Simulation summary

Crystal & Space group & System & Theory & Distance from the Cu atom to its nearest neighbour, As (charge 0) [Å] & Displacement of the Cu atom from the lattice site (charge 0) [Å] & Distance from the Cu atom to its nearest neighbour, As (charge -1) [Å] & Displacement of the Cu atom from the lattice site (charge -1) [Å] & Distance from the Cu atom to its nearest neighbour, As (charge -2) [Å] & Displacement of the Cu atom from the lattice site (charge -2) [Å] \\
\hline
ordered Ga$_{0.875}$Al$_{0.125}$As & F$\bar{4}$3m & copper replacing gallium, ordered alloy, Wyckoff position 4a, coordinated by 4 As at an average distance of 2.46 Å & HSE06 & 2.36 & 0.01 & 2.37 & 0.03 & 2.36 & 0.01 \\
luzonite Ga$_{0.75}$Al$_{0.25}$As & - & copper replacing aluminum, alloy with ordered site occupancies & HSE06 & 2.36 & 0.08 & 2.38 & 0.02 & 2.37 & 0.01 \\